LDA on r2SCAN+rVV10 geometries run on slab model of the orthorhombic Pca21 HfO2 (111) surface (free-standing, 5 cation layers), polar axis c, with 1 × (O replaced by 2 Cl) on each face per 45 Å² cell (remark: not checked against measurements) finished: E(parent bulk) − E(monoclinic P21/c bulk) = 48.6 meV per cation, E_vac(P+ face) − E_vac(P− face) = -1.83 eV